Mg3Co4Si4 [I-43m], Zn_Mg, 1 in every 12 substituted
functional: HSE06
substitutional energy: 0.6 eV

Ni2GaP [P2_1/c], (0 0 1) surface plane, 7.8 Å thick
functional: LDA
vacuum work function: 4.8 eV

4H-Ge [P63/mmc], S substituting for Ge (site 1 of 2), 1 in 32
functional: SOGGA
remark: doubtful: it includes the strain energy of another functional's geometry
substitutional energy: 0.7 eV

Cu2CdSnSTe3 [Cm], Cl_Te (site 2 of 2), 1 in every 12 substituted
functional: r²SCAN
a-axis length: 8.469 Å
cell parameter along the b axis: 8.538 Å
unit-cell parameter c: 7.411 Å
mean dopant–neighbour distance over the 4 closest atoms: 2.693 Å
volume change per atom: -0.967 %

Fe3B [Pnma], (0 1 0) surface plane, 16.3 Å thick
functional: r²SCAN
magnetic moment: 1.8 Bohr magnetons per atom

PdSbF6 [Fm-3m], (0 0 1) surface plane, 4.2 Å thick
functional: MGGAC
average DOS within approximately ±0.2 eV of the Fermi level: 0.419 states/eV per atom

FrInO2 [I-42d], (1 1 0) surface plane, 15.7 Å thick
functional: r2SCAN+rVV10
E_surf: 0.9 J m-2

BaCu2O2 [I4_1/amd], Ni_Cu, 1 in every 12 substituted
functional: CAM-B3LYP
calculated widest DOS gap near the Fermi level E_F: 5.458 eV
calculated energy gap between occupied and unoccupied states: 5.458 eV
M_tot per cell: 1 Bohr magnetons
highest spin magnetic moment among all atomic sites: 0.946 Bohr magnetons

TaW3Se7Te [P3m1], V_Se× (site 6 of 7), 48-atom host supercell, chemical potentials taken from the elemental phases
functional: rev-vdW-DF2
remark: doubtful: it includes the strain energy of another functional's geometry
formation enthalpy: 3.3 eV

C14 Mg2Er, (10-10) surface plane, 5.3 Å thick
functional: PBEsol
calculated band gap: 0.0 eV

HfZrTi4N6 [P3m1]
functional: r²SCAN
a-axis length: 3.079 Å
unit-cell parameter c: 15.04 Å

GeO2 [C2/m], (110) surface, 11.3 Å film
functional: HISS
electron affinity (EA): 4.5 eV

IrCuO4 [I4_1md], (1 1 0) surface plane, 4.4 Å thick
functional: r²SCAN
calculated band gap: 0.0 eV

V2OF4 [P-1]
functional: r²SCAN
highest spin magnetic moment among all atomic sites: 1.600 Bohr magnetons

Mg2Ag2In [P4/mbm], (1 0 0) surface plane, 11.3 Å thick
functional: PBEsol
E_surf: 1.0 J m-2

MnFeNiGa [F-43m], (1 1 0) surface plane, 8.0 Å thick
functional: HISS
magnetic moment: 1.8 Bohr magnetons per atom